DFT results

BaMnCoP2 [I-4m2], (100) slab, 7.6 Å film by DFT (r2SCAN) (remark: doubtful) => surface energy 0.91 J/m²
Cu21SiGe2 [Immm] by PET-MAD-S 1.6 (machine-learned potential) => transverse speed of sound in a polycrystal 2.389 km/s, elastic Debye temperature 350.2 K
CaCu2Sb2O4Se2 [P-1] by DFT (r2SCAN) => density of states within about 0.4 eV of the Fermi level 0.343 states/eV per atom
NiAl8 [I4/mmm], Sn substituting for Al (next to 11 Al and 1 Ni), 1 in 24 by DFT (PBEsol) (remark: doubtful) => substitution energy 0.72 eV
Ba4AsSe2 [Cmcm], (010) surface, 15.1 Å film by hybrid DFT (HSE06) => work function 2.36 eV
Zr2Ni4AlSb [C2/m] by DFT (r2SCAN) => lattice constant a 7.172 Å, lattice constant b 4.140 Å, lattice constant c 8.179 Å, density 7.741 g/cm³, mean distance to the nearest neighbour 2.531 Å, mean distance from Al to its 6 nearest neighbours 2.477 Å
SrGeSe3 [C2/m], (001) surface, 18.8 Å film by DFT (r2SCAN) => surface energy 0.19 J/m²
MoAlN2 [P3m1], (11-20) slab, 9.0 Å film by DFT (r2SCAN) => surface energy 1.17 J/m²
Ga4TeSe3 [P21/m], neutral Se on the Ga site (site 1 of 4), 32-atom cell by r2SCAN+rVV10 => net spin moment of the cell 1 μB, largest spin moment on one atom 0.371 μB
In3Ga5Se6S2 [Pm], neutral S-site vacancy (next to 3 Ga), 32-atom cell, from the pure elements by r2SCAN+D3(BJ) (remark: doubtful: the cell, or its vacuum, may be too small for this result) => formation energy 3.31 eV
TiNb5Al2C4 [P-3m1], neutral Ti-on-Al antisite, 48-atom cell by DFT (r2SCAN) => mean outward shift of the defect site's first shell of neighbours 0.017 Å, largest shift of a host atom 0.055 Å
CsAlTe2 [C2/c], (001) slab, 11.9 Å film by sX-LDA (remark: doubtful: it includes the strain energy of another functional's geometry) => surface energy 0.36 J/m²